First-principles data

Hg3ZnS4 (I-42m) (temperature: 600, bands: hse06, carriers: holes, doping: 19) was studied in strained cells' stresses (r²SCAN+rVV10), where its longitudinal elastic modulus (AMSET input) equals 89 GPa.
Within strained cells' stresses (r²SCAN+rVV10), ScSbTe3 (C2/c, monoclinic) (temperature: 600, bands: hse06, carriers: holes, doping: 19) is found to have a longitudinal elastic modulus (AMSET input) of 49 GPa.